Calculated properties

r²SCAN run on BiInWO6 [Pna21, No. 33] finished: calculated density = 8.44 g/cm³, energy relative to the most stable decomposition products = 17 meV per atom, energy of cohesion = 5.21 eV/atom
r²SCAN run on Dy2IrAu [Fm-3m] finished: calculated density = 14.02 g/cm³, energy relative to the most stable decomposition products = 37 meV per atom, density of states at the Fermi level = 0.50 per eV per atom
r²SCAN run on MgZn2O3 [Immm, No. 71] finished: calculated density = 5.87 g/cm³, energy relative to the most stable decomposition products = 65 meV per atom, energy of cohesion = 4.21 eV/atom
r2SCAN+rVV10 run on Bi2SnS4 [P63mc] finished: calculated density = 6.14 g/cm³, energy relative to the most stable decomposition products = 48 meV per atom, energy of cohesion = 3.41 eV/atom
r2SCAN+rVV10 run on Hg3Re8Se16 [P-1, No. 2] finished: calculated density = 9.08 g/cm³, energy relative to the most stable decomposition products = 26 meV per atom, energy of cohesion = 4.43 eV/atom
r2SCAN+rVV10 run on K2Mg3Te4 [P1, No. 1] finished: calculated density = 3.56 g/cm³, energy relative to the most stable decomposition products = 12 meV per atom, energy of cohesion = 3.06 eV/atom
r2SCAN+rVV10 run on GaAlSe3 [Cc] finished: calculated density = 4.49 g/cm³, energy relative to the most stable decomposition products = 5 meV per atom, energy of cohesion = 3.82 eV/atom
r²SCAN run on KCu3Re6Te3S8 [R3c] finished: calculated density = 7.01 g/cm³, energy of cohesion = 4.74 eV/atom
rev-vdW-DF2 run on PbCO3 [R32, No. 155] finished: calculated density = 5.90 g/cm³; vs lab value: PbCO3 (cerussite, Pnma): density = 6.577 g/cm³ (X-ray cell)
r²SCAN run on calciborite (CaB2O4) [Pccn, No. 56] finished: calculated density = 2.88 g/cm³, energy relative to the most stable decomposition products = -10 meV per atom, energy of cohesion = 6.62 eV/atom; vs lab value: density = 2.885 g/cm³ (calciborite, X-ray density)
GGA-PBEsol run on RhSn [P-62m, No. 189] finished: calculated density = 9.59 g/cm³, energy relative to the most stable decomposition products = 6 meV per atom, density of states at the Fermi level = 0.24 per eV per atom
r²SCAN run on BaSrScTaO6 [F-43m, No. 216] finished: calculated density = 6.67 g/cm³, energy of cohesion = 6.77 eV/atom
r2SCAN+rVV10 run on Ca2AgBiTe4 [Cmmm] finished: calculated density = 6.14 g/cm³, energy relative to the most stable decomposition products = 33 meV per atom, energy of cohesion = 3.55 eV/atom
r2SCAN+U run on CuBe2CoO4 [R-3m, No. 166] finished: calculated density = 5.11 g/cm³, energy relative to the most stable decomposition products = 16 meV per atom
r2SCAN+rVV10 run on MgIn2SnAs4 [I-42m, No. 121] finished: calculated density = 5.03 g/cm³, energy relative to the most stable decomposition products = 0 meV per atom, energy of cohesion = 3.23 eV/atom
r²SCAN run on Mo2NiP3 [P63/mmc, No. 194] finished: calculated density = 6.92 g/cm³, energy relative to the most stable decomposition products = -2 meV per atom, energy of cohesion = 5.00 eV/atom, density of states at the Fermi level = 0.27 per eV per atom